First-principles data

We ran one-shot HSE06 on r2SCAN+rVV10 orbitals and geometries on a free-standing (10-10) film of 6 cation layers cut from wurtzite (P63mc) GaN (2×1 cell, bare, doped with 1 Al for Ga per 33 Å² cell, dopants in the outermost cation layer) (remark: not checked against measurements) and found that its solution energy (taking up wurtzite AlN and giving off wurtzite GaN) is -0.042 eV per Al.

When a free-standing rutile (P42/mnm) TiO₂(110) slab with 6 cation layers (2×1 cell, bare, doped with 1 Al for Ti and 1 F for O per 38 Å² cell, dopants in the second cation layer) is calculated with PBEsol on r2SCAN+rVV10 geometries (remark: not checked against measurements), the solution energy (taking up corundum and HF and giving off rutile TiO2 and H2O) is -0.512 eV per Al and the Δ(E_vac,near − E_vac,far) on doping (faces near to and far from the dopants) is -0.06 eV.

We ran LDA on r2SCAN+rVV10 geometries on a free-standing rutile (P42/mnm) GeO₂(110) slab with 6 cation layers (2×1 cell, bare, doped with 2 Al for Ge and 1 O vacancy per 36 Å² cell, dopants in the middle layers) (remark: not checked against measurements) and found that its solution energy (taking up corundum and giving off rutile GeO2) is 0.787 eV per Al and its absolute change in vacuum-level offset upon doping is 0.05 eV.

We ran LDA on r2SCAN+rVV10 geometries on an isolated slab of 6 cation layers cut parallel to the (100) plane of β-Ga₂O₃ (space group C2/m) (indexed on a 12.2 × 3.0 × 5.8 Å cell, 2×1 cell, bare, doped with 1 Al for Ga per 35 Å² cell, dopants in the outermost cation layer) (remark: not checked against measurements) and found that its solution energy (taking up corundum and giving off β-Ga2O3) is 0.400 eV per Al and its Δ(E_vac,near − E_vac,far) on doping (faces near to and far from the dopants) is -0.05 eV.